| formula | case | functional | remark | ΔE_diss(0 K) [eV] |
|---|---|---|---|---|
| gas-phase dissociation PhCOOH → Ph + HOCO | parent molecule: benzoic acid | CCSD(T)//ωB97X-D3(BJ) | not checked against measurements | 4.65 |
| unimolecular gas-phase decomposition of CoCl2(AsH3) to CoCl2 + AsH3 | - | r2SCAN-D4//ωB97X-D3(BJ) | not checked against measurements | 0.59 |
| gas-phase dissociation Al(tBu)3 → Al(tBu)2 + tBu | - | r2SCAN-D4//ωB97X-D3(BJ) | not checked against measurements | 2.43 |
| gas-phase dissociation Mn(MeCp)(CO)2 → Mn(CO)2 + MeCp | - | r2SCAN-D4//ωB97X-D3(BJ) | not checked against measurements; a ground state's spin is unsure | 3.47 |
| gas-phase dissociation RhCp(CO)(NCMe) → RhCp(CO) + MeCN | NCMe: acetonitrile | B2GP-PLYP-D3(BJ)//ωB97X-D3(BJ) | not checked against measurements; a ground state's spin is unsure | 1.49 |
| gas-phase bond fission of BrF4 yielding BrF3 + F | - | PBE0-D3(BJ)//ωB97X-D3(BJ) | not checked against measurements | 1.25 |
| gas-phase dissociation GaMe3(NMe3) → GaMe3 + NMe3 | - | PBE0-D3(BJ)//ωB97X-D3(BJ) | not checked against measurements | 0.82 |
| gas-phase dissociation Te(SiMe3) → Te + SiMe3 | - | B2GP-PLYP-D3(BJ)//ωB97X-D3(BJ) | not checked against measurements | 2.91 |
| gas-phase dissociation BMe2(NMe3) → BMe2 + NMe3 | - | ωB97M-V//ωB97X-D3(BJ) | not checked against measurements | 1.00 |
| the gas-phase dissociation TiI → Ti + I | - | PBE0-D3(BJ)//ωB97X-D3(BJ) | not checked against measurements; includes a large, rough spin-orbit shift; a ground state's spin is unsure | 3.34 |
| the gas-phase dissociation AlCl2(Me-amd) → AlCl(Me-amd) + Cl | Me-amd: N,N'-dimethylacetamidinato | r2SCAN-D4//ωB97X-D3(BJ) | not checked against measurements | 5.25 |
| gas-phase dissociation SnMe(NMe2) → Sn(NMe2) + CH3 | - | r2SCAN-D4//ωB97X-D3(BJ) | not checked against measurements | 2.24 |
| gas-phase dissociation GaMe2(OH) → GaMe2 + OH | - | ωB97M-V//ωB97X-D3(BJ) | not checked against measurements | 4.64 |
| gas-phase dissociation InMe(nPr) → InMe + nPr | - | r2SCAN-D4//ωB97X-D3(BJ) | not checked against measurements | 0.89 |
| gas-phase bond fission of SiH2Cl2 yielding SiH2Cl + Cl | - | r2SCAN-D4//ωB97X-D3(BJ) | not checked against measurements | 4.61 |
| gas-phase dissociation AlMe2(NSi2H6) → AlMe(NSi2H6) + CH3 | - | PBE0-D3(BJ)//ωB97X-D3(BJ) | not checked against measurements | 3.42 |
| the gas-phase dissociation Si(NMe2)3(NEtMe) → Si(NMe2)2(NEtMe) + NMe2 | - | B2GP-PLYP-D3(BJ)//ωB97X-D3(BJ) | not checked against measurements | 4.22 |
| gas-phase bond fission of C2F4 yielding C2F3 + F | parent molecule: tetrafluoroethylene | ωB97M-V//ωB97X-D3(BJ) | not checked against measurements | 5.50 |
| gas-phase dissociation Si(NH2)(OMe)2 → Si(OMe)2 + NH2 | - | ωB97M-V//ωB97X-D3(BJ) | not checked against measurements | 2.29 |
| gas-phase dissociation TaO(OMe)3 → TaO(OMe)2 + OCH3 | - | ωB97M-V//ωB97X-D3(BJ) | not checked against measurements | 4.92 |
| gas-phase bond fission of NbFCl2 yielding NbCl2 + F | - | ωB97M-V//ωB97X-D3(BJ) | not checked against measurements | 5.87 |
| gas-phase dissociation c-C2H4O → C2H3O (SMILES [CH]1CO1) + H | parent molecule: ethylene oxide | PBE0-D3(BJ)//ωB97X-D3(BJ) | not checked against measurements | 4.27 |
| gas-phase bond fission of RuCl(CO)3 yielding Ru(CO)3 + Cl | - | B2GP-PLYP-D3(BJ)//ωB97X-D3(BJ) | not checked against measurements | 3.23 |
| unimolecular gas-phase decomposition of MoBr(CO) to MoBr + CO | - | PBE0-D3(BJ)//ωB97X-D3(BJ) | not checked against measurements | 1.54 |